{"formula": "AlTiNbO6", "sg": "P42nm", "case": "+2% uniaxial strain along [110]", "xc": "GGA-PBEsol", "lattice constant a [Å]": 4.625, "lattice constant c [Å]": 8.784, "density [g/cm³]": 4.662, "mean distance to the nearest neighbour [Å]": 1.927, "shortest distance from O to its first shell of neighbours [Å]": 1.889, "longest distance from O to its first shell of neighbours [Å]": 2.029}